First-principles data

According to HSE06+D3(BJ)//r2SCAN+rVV10, Ti_6 on unpassivated Si(100) p(2×2) (buckled-dimer reconstruction) (prior to any reaction with the substrate) (remark: the same calculation in r2SCAN+rVV10 missed its lab check; an atom lies within the surface; a larger cell may hold a lower, longer shape; rests on an intact structure that is metastable against reacting with the surface; the program warned about an electronic state; the flat form isn't level) has an energy of the heaped or upright form less the flat-lying form of 0.98 eV.
At the RPBE level, ruthenium cluster (n = 6) on a bare RuAl(110) substrate (prior to any reaction with the substrate) (remark: the same calculation in r2SCAN+rVV10 missed its lab check; a larger cell may hold a lower, longer shape) shows an energy of the heaped or upright form less the flat-lying form of 0.70 eV.
According to PBEsol, a 6-atom Ni cluster on bare θ-TaN(0001), ending in Ta (unreacted with the surface) (remark: the same calculation in r2SCAN+rVV10 missed its lab check) has an energy of the heaped or upright form less the flat-lying form of 2.07 eV.
According to PBEsol, a 2-atom Pd cluster on a single sheet of h-BN (prior to any reaction with the substrate) (remark: the same calculation in r2SCAN+rVV10 missed its lab check) has an energy of the heaped or upright form less the flat-lying form of 0.85 eV.
At the r2SCAN+rVV10 level, ruthenium cluster (n = 5) on a bare TaC(100) substrate (prior to any reaction with the substrate) (remark: this method missed its lab check) shows an energy of the heaped or upright form less the flat-lying form of -0.25 eV.
According to r2SCAN+rVV10, a 4-atom aluminum nucleus on the clean monoclinic HfO₂(1̄11) surface (prior to any reaction with the substrate) (remark: this method missed its lab check) has an energy of the heaped or upright form less the flat-lying form of 0.22 eV.
According to PBEsol, Ta_6 cluster on the clean α-Al₂O₃(0001) surface (prior to any reaction with the substrate) (remark: the same calculation in r2SCAN+rVV10 missed its lab check; the flat form isn't level) has an energy of the heaped or upright form less the flat-lying form of 0.01 eV.
At the PBEsol level, Al 6-atom cluster on the bare (001) face of tetragonal W₂N (β-Mo₂N-type) (prior to any reaction with the substrate) (remark: the same calculation in r2SCAN+rVV10 missed its lab check; the surface is metastable, as it has a lower form) shows an energy of the heaped or upright form less the flat-lying form of 0.83 eV.
At the PBEsol level, a 2-atom iridium nucleus on the surface of monolayer WS₂ (prior to any reaction with the substrate) (remark: the same calculation in r2SCAN+rVV10 missed its lab check; rests on an intact structure that is metastable against reacting with the surface; the flat form isn't level) shows an energy of the heaped or upright form less the flat-lying form of 0.24 eV.
At the r2SCAN+rVV10 level, Cu_6 on unpassivated Ge(100) p(2×2) (buckled-dimer reconstruction) (prior to any reaction with the substrate) (remark: this method missed its lab check; an atom lies within the surface) shows an energy of the heaped or upright form less the flat-lying form of 0.10 eV.
According to rev-vdW-DF2, tin cluster (n = 4) on a bare GaN(101̄0) substrate (prior to any reaction with the substrate) (remark: the same calculation in r2SCAN+rVV10 missed its lab check) has an energy of the heaped or upright form less the flat-lying form of 1.46 eV.
At the rev-vdW-DF2 level, a 5-atom Ta cluster on α-cristobalite SiO2(101) with 4.9 single silanols per nm² (unreacted with the surface) (remark: the same calculation in r2SCAN+rVV10 missed its lab check; may include a change of the surface itself; rests on an intact structure that is metastable against reacting with the surface; the flat form may be barely stable, or a saddle; the flat form isn't level) shows an energy of the heaped or upright form less the flat-lying form of -2.99 eV.
According to r2SCAN+rVV10, Co2 adsorbed on single-layer 1T-HfS₂ (prior to any reaction with the substrate) (remark: this method missed its lab check; rests on an intact structure that is metastable against reacting with the surface) has an energy of the heaped or upright form less the flat-lying form of 1.44 eV.
At the PBEsol level, tungsten cluster (n = 5) on a bare TiN(100) substrate (prior to any reaction with the substrate) (remark: the same calculation in r2SCAN+rVV10 missed its lab check) shows an energy of the heaped or upright form less the flat-lying form of -0.68 eV.
According to RPBE, a cluster of 3 Ni atoms on the clean W termination of WC(0001) (prior to any reaction with the substrate) (remark: the same calculation in r2SCAN+rVV10 missed its lab check) has an energy of the heaped or upright form less the flat-lying form of 2.19 eV.
According to RPBE, titanium cluster containing 4 atoms, supported on cobalt(0001) (prior to any reaction with the substrate) (remark: the same calculation in r2SCAN+rVV10 missed its lab check; its magnetic state differs between methods) has an energy of the heaped or upright form less the flat-lying form of 2.13 eV.